Formula, Space group, System, Theory, Remark, Result
interstitial K atom in amorphous SiOC with 9% C and no H, -, "charge +1, Fermi level at mid-gap, mean over cells' lowest sites", HSE06 on r2SCAN geometries, not checked against measurements; the glass is a bond-switching model, solution energy (against a free K atom) -3.17 eV
the gas-phase insertion SiBr4 + SiCl2 → SiBr3SiBrCl2, -, -, ωB97X-D3(BJ), -, Hirshfeld charge on the less positive Si at the reaction site in the product 0.18 e; Hirshfeld charge on the more positive Si at the reaction site in the product 0.22 e
zinc-blende SiGe, -, "Ru replacing Si (Ru_Si), an ordered alloy, in its lowest form at each charge", DD-r2SCAN, the same atoms are lower as another defect; not checked against measurements, relaxation volume (charge 0) -0.8 Å³; slope of the formation energy with tensile biaxial strain in the (001) plane (charge 0) 5 meV/%; slope of the formation energy with tensile strain under uniaxial stress along [110] (charge 0) 3 meV/%
"Cu2O(100) with 5.6 bridging OH per nm² (a model of copper's native oxide), carrying the product of O-H* + RuO4 → O-RuO3(OH)*", -, "reaction RuO3(OH)* + H2 → RuHO2(OH)2*, 1.43 nm² cell", r2SCAN+rVV10, not checked against measurements; its electronic state is in doubt; the precursor's own reaction is doubtful, reaction energy (from the separated reactants to the adsorbed products) -0.21 eV
amorphous HfO2 with 6.7 OH/nm², -, "reaction O-H* + MoF6 → O-MoF5* + HF (with that O pulled off the surface), 1.19 nm² cell, gas at 10 Pa", transition-state theory on rev-vdW-DF2//r2SCAN+rVV10, this method missed its lab check on sticking probabilities; a higher saddle may lie on the way; a lower path may exist; includes a rearrangement of the surface; one patch of a glass that a learned potential made; other bonds change too; with estimated vibrations, Arrhenius activation energy of the reaction from the adsorbed state (250 °C) 0.82 eV; log10 of the rate constant of the reaction from the adsorbed state in s⁻¹ (250 °C) 4.4
gas-phase reaction Zr(NMe2)(OMe)3 → ZrH(OMe)3 + MeN=CH2, -, -, transition-state theory on ωB97M(2)//PBE0-D3(BJ), not checked against measurements; the saddle lies below the separated products, log10 of the high-pressure rate constant in s⁻¹ (200 °C) -6.7; log10 of the high-pressure rate constant in s⁻¹ (300 °C) -3.3; log10 of the high-pressure rate constant in s⁻¹ (400 °C) -0.9
a-InGaZnO4 obtained at a quenching rate of 270 K ps⁻¹, -, "O atom (bonded to 1 In, 2 Ga and 1 Zn; 2.62 Å from the defect) at an O vacancy (charge 0; the missing O was bonded to 1 In, 1 Ga and 2 Zn; nearest metals Zn at 1.7 Å, Zn at 1.7 Å, Ga at 1.7 Å, In at 2.4 Å and In at 3.4 Å)", LAK on r2SCAN geometries, such values missed their lab check; a learned potential made the glass; includes a lasting rearrangement of the glass, quadrupole coupling C_Q of ¹⁷O -1.99 MHz
(2×2)-O_fcc/Ir(111) at θ_O = 0.25, -, "F atom (in F2S; bonded to S; one of 2 alike) of reacted SF4 (split into F2OS (with O from the slab, on Ir) and 2 × F (on Ir)), coverage 0.98 per nm²", RPBE ΔSCF on r2SCAN+rVV10 geometries, not checked against measurements; other products may be lower, "core-level F 1s binding-energy shift (relative to F bonded to S in gaseous SF4, the mean over its unlike such atoms, after adding the adsorbate-free surface's work function) -2.43 eV"
removal of SH from gaseous Ge(SH)4 to leave Ge(SH)3, -, -, B2GP-PLYP-D3(BJ)//ωB97X-D3(BJ), not checked against measurements, bond dissociation energy at 0 K 3.07 eV
adsorbed cyclo-CCHCHCHCH on the (321) surface of molybdenum, -, -, r2SCAN+rVV10//rev-vdW-DF2, the same calculation in rev-vdW-DF2 missed its lab check, formation energy (against CH4(g) and H2(g)) 4.08 eV
WF4⁻ + Cl dissociation channel of electron attachment to an isolated WF4Cl molecule, -, -, r2SCAN-D4//ωB97X-D3(BJ), not checked against measurements, thermochemical threshold energy at 0 K 1.58 eV
the gas-phase dissociative electron attachment e⁻ + TiF2(OH)2 → TiF2(OH)⁻ + OH, -, -, CCSD(T)//ωB97X-D3(BJ), not checked against measurements; spin-contaminated, thermochemical threshold energy at 0 K 3.97 eV
Pd(111) (clean surface), -, "surface Pd atom (bonded to 9 Pd, and to O of the adsorbate; 0.1 Å above the adsorbate-free surface's top heavy atom) beside the adsorbed product of the step MoO2Cl2 → MoO2Cl* + Cl*, coverage 0.95 per nm²", r2SCAN on r2SCAN+rVV10 geometries, the product may have lower forms, "Bader charge of Pd (ground state) 0.08 e; Bader charge of Pd (with the core hole, counting its charge) 0.24 e"
β-Si3N4 (0001) facet functionalized with NH2 at 6.0/nm² and NH at 6.0/nm², -, "surface N atom (bonded to 2 H and N; 0.6 Å below the adsorbate-free surface's top heavy atom) beside reacted XeF2 (split into Xe (with no bond to the surface), F (with no bond to the surface) and F (on Si)), coverage 0.67 per nm²", r2SCAN on r2SCAN+rVV10 geometries, other products may be lower, "Bader charge of N (ground state) -0.86 e; Bader charge of N (with the core hole, counting its charge) -0.99 e"
"Si(100)-(2×1), with one H on each dimer atom", -, "reaction Mo(cht)(CO)3 → Mo(cht)(CO)2* + CO (Mo(cht)(CO)3 = tricarbonyl(cycloheptatriene)molybdenum), 1.18 nm² cell", rev-vdW-DF2//r2SCAN+rVV10, r2SCAN+rVV10 missed its lab check on barriers, activation barrier (from the adsorbed state) 1.56 eV; transition-state energy (relative to the separated reactants) 1.05 eV
V_O with 2 N substituted for 2 adjacent O near the amorphous SiO2/amorphous InGaZnO4 interface (model 2), -, 1.3 Å into the amorphous InGaZnO4 from interface 2, HISS, one site in one model; a metastable level in HSE06; the same calculation in HSE06 missed its lab check, transition level above valence band of amorphous InGaZnO4 (+2/+1) 1.83 eV; transition level above valence band of amorphous InGaZnO4 (+1/0) 2.06 eV
gaseous SiH2ClI, -, name: chloroiodosilane, binary-encounter-Bethe (BEB) theory on Hartree-Fock orbitals with an ωB97M-V threshold, not checked against measurements, total electron-impact ionization cross section at 70 eV 11.9 Å²; total electron-impact ionization cross section at 100 eV 11.1 Å²; total electron-impact ionization cross section at 200 eV 8.20 Å²; total electron-impact ionization cross section at 500 eV 4.55 Å²; total electron-impact ionization cross section at 1000 eV 2.69 Å²
atomic N overlayer on the Co-Si co-terminated (100) face of CoSi, -, 1.17 nm² cell, RPBE//rev-vdW-DF2, not checked against measurements, "mean formation energy per adsorbate (0.9 per nm², against N2(g)) 0.37 eV; mean formation energy per adsorbate (3.4 per nm², against N2(g)) 0.48 eV"
WSi2, I4/mmm, "free-standing wire, 1.65 nm across and running along [100],, 51 atoms per repeat, as W17Si34, 300 K, current along the wire", r2SCAN, "not checked against measurements; magnetic here, unlike the bulk, perhaps spuriously; functionals differ widely on its moments; the k-mesh may miscount a channel", ballistic conductance (Fermi level shifted by -0.2 eV) 9.16 G₀; ballistic conductance (Fermi level shifted by -0.1 eV) 9.23 G₀; ballistic conductance (Fermi level shifted by +0.1 eV) 8.75 G₀; ballistic conductance (Fermi level shifted by +0.2 eV) 7.31 G₀
GeBr3⁻ + F dissociation channel of electron attachment to an isolated GeFBr3 molecule, -, -, PBE0-D3(BJ)//ωB97X-D3(BJ), not checked against measurements, thermochemical threshold energy at 0 K 1.01 eV
polar orthorhombic (Pca21) Hf0.5Zr0.5O2 with Ge on 6.25% of the cation sites, -, "clamped to the polar phase's (001) plane at -1% biaxial strain, in its own lowest orientation, one quasi-random Hf15Zr15Ge2O64 cell", PBEsol, not checked against measurements, calculated band gap (counting any defect levels) 3.7 eV
the gas-phase dissociation Pd(allyl) → Pd + allyl, -, -, B2GP-PLYP-D3(BJ)//ωB97X-D3(BJ), not checked against measurements, bond dissociation energy at 0 K 1.77 eV
CH2C(O)O on Pt(111), -, -, rev-vdW-DF2, -, net Bader charge on the adsorbate -0.56 e; work function change on adsorption (one adsorbate per 1.29 nm²) -0.09 eV; highest harmonic wavenumber of the adsorbate 3089 cm-1
"Pca2₁ ZrO2 with 3.12% Mg on cation sites, compensated by vacancies on 1.56% of O sites", -, "(001) film at -1% biaxial strain, one quasi-random Zr31MgO63 cell", r2SCAN, not checked against measurements, mean static permittivity (at fixed strain) 24.8; static permittivity normal to the film (at fixed strain) 27.7; mean optical permittivity 4.96; static permittivity along the long axis a (at fixed strain) 20.9; static permittivity along b (at fixed strain) 25.7; static permittivity along the polar axis c (at fixed strain) 27.7